crystal	space group	case	functional	result
cubic Fe₄AlSn	F-43m, No. 216	double counting: fixed, bands: pbesol, kelvin: 600	PBEsol+DMFT at 600 K with a fixed double counting	share of the density of states projected onto magnetic ions at the poorer gap edge in dynamical mean-field theory (0 if there is no gap or a wide band sets it) 0.00 %; site-averaged persistent magnetic moment μ_Fe in DMFT 1.73 μB
rhombohedral Gd₃InO₆	R-3, No. 148	-	HSE06	maximum local moment m_max 6.86 μB; μ_0M_s 0.00 T; E(lowest non-FM order) − E(FM) -2 meV per magnetic atom
orthorhombic BaLu₂Te₄	Pnma, No. 62	-	PBEsol	shear modulus of elasticity 24 GPa; Young modulus 60.2 GPa
anti-Ruddlesden–Popper Ca4As2O	I4/mmm	-	r²SCAN+rVV10	shear modulus of elasticity 47 GPa; Young modulus 113 GPa